When α-LiGaO2 (R-3m) is calculated with QSGW, the theoretical band gap is 8.16 eV. Experimentally, LiGaO2 (Pna21) has a band gap of 5.2 eV.

We ran HSE on tetragonal As1 Hg1 Li1 O4 (I-4) and found that its theoretical band gap is 3.35 eV.